Calculated properties

Q: What does r2SCAN+rVV10 give for CsPSO6 (P21/m) (temperature: 300)?
A: The share of the heat-carrying phonons' scattering that is by four-phonon collisions at 300 K by the Boltzmann equation in r2SCAN is 18 % and the free path beyond which half of the heat is carried at 300 K by the Boltzmann equation in r2SCAN is 4.8 nm.

Q: What does DFT (r2SCAN) give for Cs2KCd3P3 (P-62m) (temperature: 300)?
A: The share of the heat-carrying phonons' scattering that is by four-phonon collisions at 300 K by the Boltzmann equation in r2SCAN is 24 % and the free path beyond which half of the heat is carried at 300 K by the Boltzmann equation in r2SCAN is 7.1 nm.